Calculated properties

the (0001) Mn3Fe2Si3 surface in #193 (top layer half a plane of Fe, then Mn3Si3) was studied in r²SCAN, where its E_vac − EF equals 4.03 eV.
Within r²SCAN, the (10-10) YAgSi surface in #189 (top layer YAgSi, then Ag) is found to have an E_vac − EF of 3.42 eV.
Within r²SCAN, the (01-12) surface of Hf8C5N3 in R-3m (ending in Hf4C3N over Hf4C2N2) is found to have an E_vac − EF of 3.07 eV.
Within r²SCAN, the (001) MoSi2-type Ti2Pd surface in #139 (top layer Ti, then Ti) is found to have an E_vac − EF of 3.51 eV.
Within r²SCAN, the (150) CeMnSi2 surface in #63 (top layer Mn, then 2 Si) is found to have an E_vac − EF of 3.72 eV.
the (101) ErFe2Si2 surface in #139 (top layer half a plane of Er, then Fe) was studied in r²SCAN, where its E_vac − EF equals 3.36 eV.
Within r²SCAN, the (101) ErFe4Al8 surface in #139 (top layer ErFe2Al2, then Al) is found to have an E_vac − EF of 3.96 eV.
The (001) surface of MgAgAu4 in C2/m (ending in AgAu2 over MgAu2) was studied in r²SCAN, where its E_vac − EF equals 4.79 eV.
Within r²SCAN, the (100) La2Ni2Zn3Al surface in #8 (top layer half a plane of La, then 2 Zn) is found to have an E_vac − EF of 3.00 eV.
the (20-1) SrNb5Se8 surface in #12 (top layer Se, then Se and Nb) was studied in r²SCAN, where its E_vac − EF equals 4.78 eV.
Within r²SCAN, the (20-1) surface of La3Co2Ga3 in C2/m (ending in La over LaGa) is found to have an E_vac − EF of 2.34 eV.
the (101) LaAu2In2 surface in #139 (top layer half a plane of La, then In) was studied in r²SCAN, where its E_vac − EF equals 3.13 eV.
Within r²SCAN, the (100) surface of Mn3InC in Pm-3m (ending in MnIn over Mn2C) is found to have an E_vac − EF of 4.33 eV.
the (01-12) Sc4RhPt2Zn surface in #166 (top layer RhZn, then 2 Sc) was studied in r²SCAN, where its E_vac − EF equals 3.88 eV.
Within r²SCAN, the (100) cubic Laves phase LuFe2 surface (top layer half a plane of Fe, then Lu) is found to have an E_vac − EF of 3.44 eV.
the (0001) ScZr2N3 surface in #164 (top layer N, then Zr, N and Zr) was studied in r²SCAN, where its E_vac − EF equals 6.10 eV.
Within r²SCAN, the (111) Sc3SnC surface in #221 (top layer C, then Sc3Sn) is found to have an E_vac − EF of 4.39 eV.
Within r2SCAN+rVV10, the (100) Sb2AsSe surface in #8 (top layer Sb, then As) is found to have an E_vac − EF of 4.02 eV.
Within r²SCAN, the (001) L10 FePt surface in #123 (top layer Fe, then Pt) is found to have an E_vac − EF of 4.44 eV.
Within r²SCAN, the (10-10) surface of ScIr3B2 in P6/mmm (ending in half a plane of B over ScIr) is found to have an E_vac − EF of 4.96 eV.
Within r²SCAN, the (010) MgRuO4 surface in #13 (top layer 4 O, then 2 Ru) is found to have an E_vac − EF of 6.40 eV.
The (100) surface of CeRhSi3 in I4mm (ending in CeRhSi3 over CeRhSi3) was studied in r²SCAN, where its E_vac − EF equals 3.89 eV.
the (110) Mn3GaN surface in #221 (top layer MnGaN, then 2 Mn) was studied in r²SCAN, where its E_vac − EF equals 4.23 eV.
Within r²SCAN, the (0001) BaPd5 surface in #191 (top layer half a plane of BaPd2, then 3 Pd) is found to have an E_vac − EF of 3.31 eV.